Calculations on hexagonal Ni-Pt compound NiPt3 (#194) with HSE06 hybrid DFT yield a calculated Eg of 0.00 eV. Calculations on Pd2AuZn (Fm-3m) with r2SCAN meta-GGA yield an absorptive part of the interband relative permittivity at 0.5 eV of 20, an absorptive part of the interband relative permittivity at 0.75 eV of 29, an absorptive part of the interband relative permittivity at 1 eV of 32, an absorptive part of the interband relative permittivity at 1.25 eV of 31, an absorptive part of the interband relative permittivity at 1.5 eV of 25 and an absorptive part of the interband relative permittivity at 2 eV of 17. Calculations on orthorhombic Cs2AgBaBr5 (cesium silver barium bromide) (#36) with HSE06 hybrid DFT yield a calculated Eg of 4.03 eV. With r²SCAN+rVV10, we obtain for monoclinic GaGePSr2 (#11) a number of electrons in occupied 4s states per Ga atom of 1.1, an occupied Ga 4s band centre relative to the VBM of -7.14 eV, a number of electrons in occupied 4p states per Ga atom of 2.2, a number of electrons in occupied 4s states per Ge atom of 1.5, an occupied Ge 4s band centre relative to the VBM of -7.95 eV and a number of electrons in occupied 4p states per Ge atom of 3.5. Calculations on trigonal Mg-Pt-Zn compound Mg3Pt2Zn4 (#164) with r2SCAN meta-GGA yield a Mg–Zn nearest-neighbor distance of 2.64 Å and a Pt–Zn nearest-neighbor distance of 2.67 Å. Calculations on tetragonal OSTh (#129) with r2SCAN meta-GGA yield an average Bader charge of Th of 2.61 e, an average Bader charge of O of -1.36 e and an average Bader charge of S of -1.25 e. Calculations on tetragonal NaTlGa2Te4 (sodium thallium gallium telluride) (#97) with HSE06 hybrid DFT yield a calculated smallest direct band-gap energy Eg,dir of 1.73 eV, a calculated SOC-corrected band gap of 1.37 eV and a calculated spin-orbit-corrected direct band-gap energy of 1.42 eV. Calculations on tetragonal KO5S2Ti2Y2 (#123) with r2SCAN meta-GGA yield an E_f of -3.02 eV per atom. Calculations on orthorhombic KP (potassium phosphide) (#19) with r²SCAN+rVV10 yield a K/G of 1.99, a compressional wave velocity of 4.26 km/s, a transverse sound velocity of 2.34 km/s, an average sound speed v_avg of 2.60 km/s, a Debye temperature TD of 258 K and a minimum phonon thermal conductivity of 0.55 W/m·K. Calculations on tetragonal Nb3Ge (niobium germanide) (#82) with r2SCAN meta-GGA yield a mean Nb Bader volume of 16.9 Å³ and a mean Ge Bader volume of 19.2 Å³. With r²SCAN+rVV10, we obtain for monoclinic RbAgYBr6 (rubidium silver yttrium bromide) (#5) an n-type DOS effective mass of 13 m_0, a Nc at room temperature of 1.2e+21 cm^-3, a gap to the next-higher conduction band in the same spin channel of 3.65 eV, a mh* of 7.2 m_0, a valence-band density-of-states effective mass of 6.1 m_0 and a 300 K effective density of valence-band states NV of 3.8e+20 cm^-3. With r²SCAN shifted to the HSE06 gap, we obtain for tetragonal Ba3Bi2O6 (barium bismuth oxide) (#139) a long-wavelength index of refraction of 2.35, an optical dielectric constant of 5.50, a refractive index n (λ = 589 nm) of 2.51, a birefringence in the long-wavelength limit of 0.115, a birefringence value (Δn) at λ = 589 nm of 0.287 and an absorption threshold for vertical transitions at α = 1 μm⁻¹ of 1.70 eV. Calculations on triclinic C36H22F10 (#2) with HSE06 hybrid DFT yield a calculated smallest direct band-gap energy Eg,dir of 2.00 eV and a calculated SOC-corrected band gap of 2.00 eV. Calculations on La2CoAu (R-3m) with r2SCAN meta-GGA yield an E_f of -0.29 eV per atom. With r2SCAN meta-GGA, we obtain for orthorhombic CoNiAs (cobalt nickel arsenide) (#38) a shear modulus G of 52.0 GPa, a Young modulus of 140 GPa, a Poisson's ratio ν of 0.35, a density of 8.73 g/cc, a bulk modulus of elasticity of 154 GPa and an elastic anisotropy (universal index) of 0.15. Calculations on olivine-type AsLiMgO4 with r²SCAN shifted to the HSE06 gap yield an absorption threshold for vertical transitions at α = 1 μm⁻¹ of 6.16 eV, a calculated absorption onset relative to the band gap of 0.37 eV, an absorption threshold for vertical transitions at α = 10 μm⁻¹ of 6.72 eV, a coefficient of direct absorption for 589 nm light of 0.00 per μm and a photovoltaic efficiency limit of a 0.5 μm film from direct optical transitions of 0.0 %.